DFT results

[HSE06 ΔSCF] SiO2/Si3N4, N atom (bonded to 3 Si at 1.69 to 1.80 Å; 2.8 Å from the defect's centre; 1.5 Å into the amorphous Si3N4 from the interface) at an N dangling bond (backed by two Si) with Se in place of the N (charge 0; 4.2 Å into the amorphous Si3N4 from the interface) in a stack (remark: atoms' shifts narrowly missed their lab check; one small model of the interface): core-level N 1s binding-energy shift (relative to the same atom without the defect) = -0.26 eV
[r²SCAN ΔSCF on r²SCAN+rVV10 geometries] amorphous HfO2 surface with F at an areal density of 6.7 atoms/nm², N atom (bonded to N and O) of intact adsorbed N2O, surface coverage 0.84 nm⁻² (remark: not checked against measurements; one small patch, and a learned potential made the glass; the surface is metastable, as it has a lower form; less sure, as electrons probably drifted into a level that the hole pulls down): core-level N 1s binding-energy shift (relative to N bonded to N and O in gaseous N2O) = -0.50 eV, final-state (screening) part of the N 1s shift (relative to N bonded to N and O in gaseous N2O) = -1.62 eV
[HSE06 ΔSCF] fully strained Al0.25Ga0.75N on (0001) GaN, N atom (bonded to 4 Ga at 1.91 to 1.99 Å; 2.3 Å from the defect's centre; 1.6 Å into the GaN from the interface at the Ga face (0001) of GaN) at interstitial H (charge -1; 2.9 Å into the GaN from the interface at the Ga face (0001) of GaN) in a stack (remark: atoms' shifts narrowly missed their lab check; one small model of the interface; the alloy is an ordered stand-in): core-level N 1s binding-energy shift (relative to the same atom without the defect) = -0.59 eV
[r²SCAN ΔSCF] wurtzite AlN (P63mc), Be on Al's site next to a vacancy of N, charge +2, atom: N with 1 Be at 1.70 Å and 3 Al at 1.87 to 1.90 Å, 1.7 Å from the defect (remark: such values missed their lab check): core-level N 1s binding-energy shift (relative to the perfect crystal) = 0.63 eV, initial-state part of the N 1s shift (relative to the perfect crystal) = 0.69 eV, final-state (screening) part of the N 1s shift (relative to the perfect crystal) = -0.06 eV
[PBEsol ΔSCF on r²SCAN+rVV10 geometries] (101) face of alpha-cristobalite SiO2 carrying 4.9 hydroxyls per square nanometre as single silanols, N atom (in a molecule with no bond to the surface; bonded to N and 2 C; accepting an H bond from O) of intact adsorbed Me2NNH2, surface coverage 0.61 nm⁻² (remark: not checked against measurements): core-level N 1s binding-energy shift (relative to N bonded to N and 2 C in gaseous Me2NNH2) = 0.98 eV